Calculated properties

## HgCd₅Te₆ [P3m1]
HSE06 results
computed band gap: 1.07 eV

## cubic diamond (carbon)
r²SCAN+D4 results
computed band gap: 4.37 eV
expt.: band gap 5.4 eV (diamond, 298 K)